Simulation summary

| compound | symmetry | method | density of states at the Fermi level [per eV per atom] |
|---|---|---|---|
| strontium osmium oxide (Sr3OsO6) | P-1, no. 2 | r2SCAN | 0.20 |
| Y2Cu2Au intermetallic | P4/mbm, no. 127 | r2SCAN | 0.78 |
| MgPd2Cu2 intermetallic | C2/m, no. 12 | r2SCAN | 0.34 |
| La3ScAs5 | P63/mcm | r2SCAN | 0.26 |
| LaPd6In6 intermetallic | Immm, no. 71 | r2SCAN | 0.59 |
| Sc3Zr3In | P63/m | r2SCAN | 1.00 |
| Nb3Ni | Cmmm | r2SCAN | 0.81 |
| Cu2Au4Zn5 intermetallic | P2/m, no. 10 | r2SCAN | 0.27 |